Calculated properties

We ran PBEsol on randomly placed V vacancies in Al3V [I4/mmm] (D022 structure, 6.2 per 100 lattice sites, or 25% of the V sites) and found that its typical nearest-neighbour V–V separation is 3.73 angstrom, its typical distance d(V–Al) to the closest Al atom is 2.64 angstrom and its typical nearest-neighbour Al–Al separation is 2.63 angstrom.

When antisite mixing between the sublattices of VSi2 [P6222, no. 180] (long-range order parameter 0.76, where 1 is ordered and 0 random) is calculated with PBEsol, the typical nearest-neighbour V–V separation is 2.79 angstrom, the typical distance d(V–Si) to the closest Si atom is 2.46 angstrom and the typical nearest-neighbour Si–Si separation is 2.46 angstrom.